First-principles data

According to DFT-r2SCAN, the C–Ga complex (C_Si–Ga_Si) in 4H-SiC (#186) (4H polytype, charge 0, Cs symmetry, atom: the defect's C, with 4 C as neighbours) has a largest principal self-force constant with all other atoms frozen of 23.4 eV/Å², an on-site force constant along the intermediate principal axis (all other atoms fixed) of 19.8 eV/Å² and an on-site IFC (softest axis, other atoms fixed) of 17.1 eV/Å².